r2SCAN+SOC gives KIn3Br4 (Cmmm) an E_form of -1.11 eV atom⁻¹.

BEEF-vdW gives tetragonal HfIrGa₅ (P4/mmm) an E_form of -0.36 eV atom⁻¹.

BEEF-vdW gives monoclinic In₄AsPSb₂ (Cm) an E_form of -0.14 eV atom⁻¹.

DFT-LDA gives LaZnAl (Imm2) an E_form of -0.43 eV atom⁻¹.

GGA-PBEsol gives rhombohedral AgNaSn₂Cl₆ (R3) an E_form of -1.08 eV atom⁻¹.

r2SCAN+D3(BJ) predicts that cubic MgTiF₆ (Fm-3m) has an E_form of -3.76 eV atom⁻¹.

MACE-MPA-0 (machine-learned potential) gives tetragonal K₂MnCl₄Br₂ (I4/mmm) an E_form of -1.47 eV atom⁻¹.

HSE gives triclinic HfZrTi₈Mn₂ (P-1) an E_form of 0.17 eV atom⁻¹.

r²SCAN predicts that orthorhombic HgZn₃S₂Se₂ (Amm2) has an E_form of -0.72 eV atom⁻¹.

GGA-PBEsol predicts that NbMo4Pt2Cu (P-4m2) has an E_form of -0.13 eV atom⁻¹.

GGA-PBEsol predicts that monoclinic SnPbGe₃Si₃ (Pm) has an E_form of 0.16 eV atom⁻¹.

BEEF-vdW gives cubic CuGeSb (P2₁3) an E_form of 0.19 eV atom⁻¹.